{"compound": "CsGaGeSeS3", "space_group": "#1", "method": "PET-OMat-S+D3(BJ) (machine-learned potential)", "incompressibility [GPa]": 25}
{"compound": "AgInSn", "space_group": "P2/m", "method": "PET-MAD-S 1.6 (machine-learned potential)", "incompressibility [GPa]": 56}
{"compound": "CuGaAl", "space_group": "#216", "method": "hybrid DFT (HSE06)", "incompressibility [GPa]": 92}
{"compound": "V4Fe5CoAl2", "space_group": "#139", "method": "MACE-MPA-0 (machine-learned potential)", "incompressibility [GPa]": 162}